Computed values

r²SCAN+rVV10 run on Ba3MgSn3 [C2/m] finished: elongation of the equilibrium crystal habit = 1.07, flatness of the crystal's equilibrium form = 1.474, surface area fraction of the dominant form on the equilibrium crystal shape = 34 %, average surface energy of the equilibrium crystal shape = 0.61 J/m², formation energy ΔE_f for a 5 nm crystallite = -0.591 eV per atom, sphericity (Wulff construction) = 0.90
DFT-r2SCAN run on cubic Y4IrIn [F-43m, No. 216] finished: elongation of the equilibrium crystal habit = 1, flatness of the crystal's equilibrium form = 1, surface area fraction of the dominant form on the equilibrium crystal shape = 35 %, average surface energy of the equilibrium crystal shape = 1.154 J/m², formation energy ΔE_f for a 5 nm crystallite = -0.416 eV per atom, sphericity (Wulff construction) = 0.97
r²SCAN+rVV10 run on tetragonal CaFe2P2 [I4/mmm, No. 139] finished: elongation of the equilibrium crystal habit = 1, flatness of the crystal's equilibrium form = 1.57, average surface energy of the equilibrium crystal shape = 1.169 J/m², formation energy ΔE_f for a 5 nm crystallite = -0.608 eV per atom
r²SCAN+rVV10 run on tetragonal Cu2HgSnTe4 [I-42m, No. 121] finished: elongation of the equilibrium crystal habit = 1, flatness of the crystal's equilibrium form = 1.09, surface area fraction of the dominant form on the equilibrium crystal shape = 31 %, average surface energy of the equilibrium crystal shape = 0.459 J/m², formation energy ΔE_f for a 5 nm crystallite = -0.058 eV per atom, sphericity (Wulff construction) = 0.96